DFT results

HfZrI8 (space group P2); PBE+D3(BJ); mean distance from the I site to its first shell of neighbours 2.865 Å
ZrPtP2I2 (space group Pm); PBE+D3(BJ); mean distance from the I site to its first shell of neighbours 3.045 Å
BiNbI8 (space group C2/m); PBE+D3(BJ); mean distance from the I site to its first shell of neighbours 2.921 Å